DFT results

With HSE06, we obtain for HgSnPb2Te4 [R-3m] (remark: doubtful: it includes the strain energy of another functional's geometry) an E_f of -0.30 eV/atom.